We ran r²SCAN+rVV10 shifted to the HSE06 gap on TiF4 (No. 62) and found that its refractive index at 589 nm (along a) is 1.66, its refractive index at 589 nm (along b) is 1.53 and its refractive index at 589 nm (along c) is 1.66.
We ran r²SCAN shifted to the HSE06 gap on CsDyMo2O8 (No. 13) and found that its refractive index at 589 nm (at 12° from c) is 1.99, its refractive index at 589 nm (along b) is 2.02 and its refractive index at 589 nm (at 15° from a) is 2.02.
When SnAs2Se4 (R-3m) is calculated with r²SCAN+rVV10 shifted to the HSE06 gap, the refractive index at 589 nm (across c) is 5.12 and the refractive index at 589 nm (along c) is 6.97.
We ran r²SCAN shifted to the HSE06 gap on Na2Mg3H8 (No. 12) and found that its refractive index at 589 nm (nearly perpendicular to the bc plane) is 1.72, its refractive index at 589 nm (at 5° from c) is 1.76 and its refractive index at 589 nm (along b) is 1.78.
When BaCuFeF7 (No. 9) is calculated with r²SCAN+U shifted to the HSE06 gap, the refractive index at 589 nm (along b) is 1.56, the refractive index at 589 nm (nearly perpendicular to the ab plane) is 1.56 and the refractive index at 589 nm (at 10° from a) is 1.59.
We ran r²SCAN+rVV10 shifted to the HSE06 gap on BaGa2GeSe6 (No. 15) and found that its refractive index at 589 nm (along b) is 2.59, its refractive index at 589 nm (at 10° from c) is 2.63 and its refractive index at 589 nm (at 14° from a) is 2.77.
We ran r²SCAN+rVV10 shifted to the HSE06 gap on RbTlHfS3 (No. 11) and found that its refractive index at 589 nm (nearly perpendicular to the ab plane) is 2.64, its refractive index at 589 nm (along b) is 2.91 and its refractive index at 589 nm (at 4° from a) is 2.92.
We ran r²SCAN+rVV10 shifted to the HSE06 gap on C15H6BrF4N (No. 2) and found that its refractive index at 589 nm (at 40° from b) is 1.53, its refractive index at 589 nm (at 35° from a) is 1.91 and its refractive index at 589 nm (at 44° from c) is 2.90.